First-principles data

When Ta3PdSi4 [Pm, #6] is calculated with MACE-MPA-0 (machine-learned potential) (remark: doubtful: it relaxed to a cell whose proportions differ from the given one's by over 8%), the Voigt–Reuss–Hill shear modulus is 47.62 GPa and the E_VRH is 132.2 GPa.